Task: estimate the optB88-vdW//rev-vdW-DF2 result for the reaction Rh(hfac)(CO)2(g) + 1/2 BH3(g) → Rh(s) + 1/2 BH2OC(CF3)(CHC(CF3)(O))(g) + 1/2 Hhfac(g) + 2 CO(g) (Hhfac: hexafluoroacetylacetone (enol), hfac: hexafluoroacetylacetonate) (remark: this method missed its lab check, putting depositions too far uphill).
Answer: electronic energy of reaction 0.44 eV, Gibbs free energy of reaction at 200 °C and 1 bar partial pressure of each gas -0.64 eV, Gibbs free energy of reaction at 300 °C and 1 bar partial pressure of each gas -0.86 eV and Gibbs free energy of reaction at 400 °C and 1 bar partial pressure of each gas -1.07 eV

Task: estimate the r²SCAN result for Mo on Al's site in MgAl2O4 spinel (space group Fd-3m).
Answer: Bader charge of the Mo atom in charge state +3 2.93 e, Bader charge of the Mo atom in charge state +2 2.65 e, Bader charge of the Mo atom in charge state +1 2.28 e, Bader charge of the Mo atom in charge state 0 1.84 e and Bader charge of the Mo atom in charge state -1 1.29 e

Q: What does r²SCAN-D4/SMD//B3LYP-D4 give for the aqueous cleavage of the Si-H bond of Si(SiH3)2(OH)-H (a cluster model of silicon) by F⁻ (3 further explicit waters, etchant at 1 mol/L, associative path) (remark: this method missed its lab check)?
A: The maximum Gibbs energy rise from the reactants or any minimum to a later transition state at 25 °C is 63.1 kJ/mol and the log₁₀(k_TST/s⁻¹) per bond (25 °C, [etchant] = 1 M) is 1.7.

Q: What does r²SCAN-D4//ωB97X-D3(BJ) give for the gas-phase reaction Si(CH3)3(N(CH3)2) + cyclo[OSiH2OSiH2] → Si(CH3)3(OSiH2OSiH2N(CH3)2) (second reactant: a molecular model of a siloxane ring of two Si; surface modeled: silica) (remark: not checked against measurements)?
A: The H(TS) − H(separated reactants) at 298 K on the singlet (S = 0) surface is 6.9 kJ/mol.

Q: What does HSE06 on r²SCAN geometries give for slip by 1/2[1-10] on (111) in InSb (space group F-43m) (in the shuffle set, under 2% compressive biaxial strain in the plane) (remark: not checked against measurements; the cell has little or no gap)?
A: The γ_usf, relaxed parallel as well as perpendicular to the slip plane is 689 mJ/m².

Task: estimate the r²SCAN result for zinc-site lead (Pb_Zn) in ZnO (charge state 0) (remark: such values missed their lab check, which had only other elements).
Answer: average change in zinc 2p binding energy from its perfect-crystal value for 9 atoms 3.3 Å from the defect center (initial-state approximation) 0.10 eV and initial-state ΔBE(Zn 2p) vs. defect-free crystal (single atom at r = 3.4 Å from defect center) 0.06 eV

Task: estimate the r²SCAN+rVV10 result for Hf₀.₅Zr₀.₅O₂:(Y,H) in the polar Pca2₁ phase, 3.12% cation-site Y and 1.56% anion-site H (no applied stress, random alloy modelled by one Zr₁₆Hf₁₅YO₆₃H SQS, single-domain, axis convention: 1 the longest axis, 3 parallel to P on the fluorite-referenced branch) (remark: not checked against measurements).
Answer: stiffness matrix element C44 91 GPa, stiffness matrix element C55 91 GPa and stiffness matrix element C66 129 GPa

Task: estimate the ωB97M-V//PBE0-D3(BJ) result for the gas-phase reaction [Lu(OiPr)3]2 → 2 Lu(OiPr)3 (remark: not checked against measurements).
Answer: 298 K dissociation enthalpy 317.0 kJ/mol, reaction free energy at 298 K and 1 bar 233 kJ/mol, reaction free energy at 500 K and 1 bar 174 kJ/mol and reaction free energy at 700 K and 1 bar 115 kJ/mol

Task: estimate the LDA result for an anatase cell of 8 TiO₂ units with Mg occupying 1 of the Ti sites and 1 of the interstitial sites (lowest in energy of the arrangements tried, cell shape and volume relaxed, space group P1, parent anatase cell axes with a ≤ b) (remark: the same calculation in r2SCAN+rVV10 missed its lab check; the cell is polar, so this may be a frozen ferroelectric's response).
Answer: soft-mode frequency along the a axis 238 cm⁻¹, soft-mode frequency (E ∥ b) 161 cm⁻¹, polar soft-mode frequency ωSM along c 379 cm⁻¹, soft-mode share of the a-axis lattice permittivity 0.14, fractional soft-mode contribution to ε_ion along b 0.15 and Δε_soft/ε_ion along c 0.12

Task: estimate the PBEsol (partly with r²SCAN force constants) + T-matrix and Boltzmann transport result for Se on C's site in C (space group Fd-3m) (charge +2, no free-carrier scattering, 1e20 defects/cm³) (remark: the same calculation in r2SCAN missed its lab check on dopants that give free carriers; from a small supercell, whose images affect the defect strongly).
Answer: reduction in lattice thermal conductivity at 300 K 75 % and defect contribution to the thermal resistivity at 300 K 1.3 m K/kW

Task: estimate the ωB97M-V/C-PCM//B3LYP-D4 result for aqueous-phase Sc–N bond scission by HF + H₃O⁺ in the ScN model cluster Sc(OH)₂(H₂O)-NHSc(OH)₂(H₂O) (3 additional explicit water molecules, 1 M preassociated etchant, incoming ligand binds to the metal first) (remark: this method missed its lab check; no saddle was found, so a constrained structure stands in for it; includes the metal's uptake of water; the metal may hold too few waters; forms with a further bridge, which can be much lower, were left out).
Answer: ΔG(isolated reactants → transition state 2) for cleavage of the Sc–N bond at 25 °C -137.1 kJ/mol

Task: estimate the r²SCAN result for an O atom (bonded to 1 In, 1 Ga and 2 Zn; 2.84 Å from the defect) at an O vacancy (charge 0; the missing O was bonded to 3 In and 1 Ga; nearest metals In at 2.2 Å, Ga at 2.2 Å, In at 2.4 Å, In at 2.8 Å and In at 3.0 Å) in InGaZnO₄ in a low-density amorphous state at 5.53 g/cm³ (remark: not checked against measurements; a learned potential made the glass; with the core hole its sign may differ).
Answer: initial-state O 1s core-level binding energy shift relative to the O average in the defect-free film 0.31 eV and O 1s binding energy shift without final-state effects, relative to the same atom in the absence of the defect 0.53 eV